DFT results

- Fe_S point defect in suspended monolayer 2H-WS2: r2SCAN+rVV10 + SOC (remark: such values missed their lab check) donor level (1+/0) above E_v 0.42 eV, donor level (1+/0) below E_c 1.29 eV, vacuum-referenced (+1/0) charge transition level -5.31 eV, acceptor level (0/1-) above E_v 1.71 eV, acceptor level (0/1-) below E_c 0.00 eV, vacuum-referenced (0/-1) charge transition level -4.01 eV
- 4H-carborundum [P63mc], complex of a carbon-site vacancy and a carbon-site vacancy, 4H polytype, charge -1, spin 1/2, on the quasi-cubic site of C and the quasi-cubic site of C, about C1 symmetry, nucleus: C with 4 Si at 1.86 to 1.89 Å, 4.79 Å from the atom with the most spin: DFT-HSE06 ¹³C Fermi contact term a 22.0 MHz, ¹³C anisotropic hyperfine parameter b (A∥ = a + 2b) 2.65 MHz, spin density integrated over the atom's Voronoi cell 0.030 electrons, spin-up minus spin-down s occupation in the atom's PAW sphere 0.003 electrons, integrated p spin density inside the atomic PAW sphere 0.013 electrons
- bare (0001)-oriented cobalt surface, ordered monolayer of the phosphonic acid C8H19O3P (R-PO(OH)2 → RPO3* + H2, R = octyl), Γ = 4.76 molecules nm⁻², 1/cell: r2SCAN+rVV10 on rev-vdW-DF2 geometries (remark: this kind of calculation missed its lab check; such changes were mostly too negative) work function difference (coated minus uncoated) -1.89 eV
- HCOOH(ads) → CHOH(ads) + O(ads) on the Ni(111) surface: r2SCAN+rVV10//rev-vdW-DF2 (remark: the same calculation in rev-vdW-DF2 missed its lab check) activation energy (E_a) relative to the adsorbed reactant state 1.02 eV, transition-state energy relative to the gas-phase reactant 0.18 eV
- rutile TiO2 with 2 La for Ti and 1 O vacancy in 8 formula units, lowest arrangement found, (001) film at +2% biaxial strain, space group P1: r2SCAN+rVV10 (remark: not checked against measurements; the rutile cell is partly reconstructed) total-energy difference (strained minus stress-free cell) 15.7 meV per formula unit, mean in-plane stress (positive for tension) 3.1 GPa
- Ru(dmbd)(CO)3/N2H4 thermal ALD process for Ru on Ru(0001), doses: 10 Pa for 2 s then 100 Pa for 10 s, with 5 s purges, dmbd: 2,3-dimethylbutadiene: a mean-field microkinetic model on r2SCAN+rVV10//rev-vdW-DF2 (worse than guessing on published processes) (remark: this model missed its lab check; the model has no sink for the precursor's carbon, so any that stays limits growth; self-limited growth) net Ru growth per cycle at 400 °C 3.0 atoms/nm²
- Cu2Cd Laves phase [P63/mmc]: DFT-PBEsol (remark: not checked against measurements) ρ₀λ product along a (constant mean free path approximation) 8.81 ×10⁻¹⁶ Ω m², c-axis ρ₀λ figure of merit in the constant-mean-free-path approximation 10.6 ×10⁻¹⁶ Ω m², (ρ₀λ)_avg, average over transport directions, constant mean free path 9.32 ×10⁻¹⁶ Ω m²
- InF3(01-12), reaction In* + F* + CH3OH(g) → In(OCH3)* + HF(g) at a top In atom (originally bonded to 6 F), 1.17 nm² cell: RPBE//r2SCAN+rVV10 (remark: not checked against measurements) energy change on ligand uptake 0.34 eV